{"compound": "tetragonal NaLi2CuH4", "space_group": "I-42m", "method": "r²SCAN", "mean electron mass [m_e]": 0.53}
{"compound": "tetragonal Cs2OsO2Br4", "space_group": "I4/mmm", "method": "r²SCAN+rVV10", "mean electron mass [m_e]": 0.94}
{"compound": "rhombohedral LaAg6F12", "space_group": "R-3", "method": "r²SCAN", "mean electron mass [m_e]": 4.60}
{"compound": "monoclinic AmTi2O6", "space_group": "C2/m", "method": "r²SCAN", "mean electron mass [m_e]": 6.40}
{"compound": "trigonal Cs3Li2UBr9", "space_group": "P-3m1", "method": "r²SCAN+U", "mean electron mass [m_e]": 8.30}
{"compound": "cubic Fr2AuSbCl6", "space_group": "Fm-3m", "method": "r²SCAN+rVV10", "mean electron mass [m_e]": 0.28}
{"compound": "K2NaPbF6", "space_group": "P21/c", "method": "r²SCAN", "mean electron mass [m_e]": 4.10}
{"compound": "FeRhI6", "space_group": "P-31m", "method": "r²SCAN+U+rVV10", "mean electron mass [m_e]": 3.20}